Computed values

- fluorinated rutile TiO₂(110) with terminal and bridging F coverages of 5.2 and 5.2 nm⁻², C atom (bonded to 3 H and O) of intact adsorbed MeOH, surface concentration Γ = 0.87 nm⁻²: r2SCAN+rVV10 (remark: one of several forms of this termination; the surface is metastable, as it has a lower form) bond length C-H 1.09 Å, bond length C-O 1.44 Å, height above the adsorbate-free surface's top heavy atom 1.6 Å
- clean Co(0001), C atom (bonded to 2 H and 2 C; one of 2 alike) of intact adsorbed butanal, surface concentration Γ = 1.19 nm⁻²: r2SCAN+rVV10 bond length C-H 1.09 Å, shortest bond length C-C 1.52 Å, longest bond length C-C 1.53 Å, height above the adsorbate-free surface's top heavy atom 4.1 Å
- (2×2)-O_hcp/Ru(0001) at θ_O = 0.25, C atom (bonded to H and C, and to 2 Ru of the surface; one of 2 alike) of intact adsorbed C2H2, surface concentration Γ = 0.99 nm⁻²: r2SCAN+rVV10 bond length C-H 1.09 Å, bond length C-C 1.39 Å, shortest bond length C-Ru (to the surface) 2.04 Å, longest bond length C-Ru (to the surface) 2.16 Å, height above the adsorbate-free surface's top heavy atom 0.6 Å
- Cl:Si₀.₅Ge₀.₅(100)-(2×1) with both atoms of every dimer singly Cl-terminated, C atom (in C4H10Al; bonded to 3 H and C; one of 2 alike) of reacted AlEt3 (split into C4H10AlCl (with Cl from the slab, with no bond to the surface) and C2H5 (on Si)), surface concentration Γ = 0.82 nm⁻²: r2SCAN+rVV10 (remark: one random arrangement of the alloy; other products may be lower) bond length C-H 1.09 Å, bond length C-C 1.53 Å, height above the adsorbate-free surface's top heavy atom 2.7 Å
- hydroxylated m-HfO₂(1̄11) with terminal and bridging OH coverages of 2.3 and 2.3 nm⁻², C atom (bonded to H, 2 C and Hf; one of 10 alike) of intact adsorbed HfCp2Me2, surface concentration Γ = 0.76 nm⁻²: r2SCAN+rVV10 bond length C-H 1.08 Å, bond length C-C 1.41 Å, bond length C-Hf 2.52 Å, height above the adsorbate-free surface's top heavy atom 3.2 Å
- clean Ir(111), C atom (bonded to H, 2 C and Co; C-C 1.40 to 1.44 Å, C-Co 2.15 Å; one of 4 alike) of intact adsorbed CoCp2, surface concentration Γ = 0.98 nm⁻²: r2SCAN+rVV10 (remark: partly dissociated, with a bond stretched by over 18%; may be in another magnetic state) bond length C-H 1.08 Å, height above the adsorbate-free surface's top heavy atom 3.1 Å
- clean W(110), C atom (bonded to 2 H and 2 C; C-C 1.52 Å) of intact adsorbed BuSH, surface concentration Γ = 0.88 nm⁻²: r2SCAN+rVV10 (remark: at best metastable, as a reacted form is lower) bond length C-H 1.10 Å, height above the adsorbate-free surface's top heavy atom 4.1 Å
- amorphous Al₂O₃ with 7.2 OH groups/nm², C atom (bonded to 3 H and C; one of 4 alike) of intact adsorbed Si(OEt)4, surface concentration Γ = 0.45 nm⁻²: r2SCAN+rVV10 (remark: one small patch, and a learned potential made the glass; the surface is metastable, as it has a lower form) bond length C-H 1.09 Å, bond length C-C 1.51 Å, height above the adsorbate-free surface's top heavy atom 1.8 Å
- clean (101̄0) surface of AlN, C atom (in C5H16NSi2; bonded to 3 H and Si; one of 5 alike) of reacted SiMe3(NHSiMe3) (split into C5H16NSi2 (on Al and N) and CH3 (on Al)), surface concentration Γ = 0.59 nm⁻²: r2SCAN+rVV10 (remark: other products may be lower) bond length C-H 1.09 Å, bond length C-Si 1.87 Å, height above the adsorbate-free surface's top heavy atom 2.9 Å
- Si(100)-(2×1) slab with one OH at the same end of every dimer in a row and one H at the opposite end, C atom (in C2H2; bonded to H and C, and to Si of the surface; one of 2 alike) of reacted C2H2 (inserted into a surface Si-Si bond), surface concentration Γ = 0.85 nm⁻²: r2SCAN+rVV10 (remark: the surface is metastable, as it has a lower form; other products may be lower) bond length C-H 1.10 Å, bond length C-C 1.34 Å, bond length C-Si (to the surface) 1.87 Å, height above the adsorbate-free surface's top heavy atom 0.0 Å
- bare InAs(110), C atom (in C6H14N; bonded to H, N and 2 C; one of 2 alike) of the adsorbed product of the step SiH3(NiPr2) → SiH3* + NiPr2*, coverage 0.64 per nm²: r2SCAN+rVV10 (remark: the product may have lower forms) bond length C-H 1.10 Å, bond length C-N 1.46 Å, bond length C-C 1.53 Å, height above the adsorbate-free surface's top heavy atom 3.0 Å
- bare Mo(110), C atom (bonded to 3 H and C; C-C 1.52 Å) of intact adsorbed Hf(OEt)4, coverage 0.65 per nm²: r2SCAN+rVV10 bond length C-H 1.09 Å, height above the adsorbate-free surface's top heavy atom 4.1 Å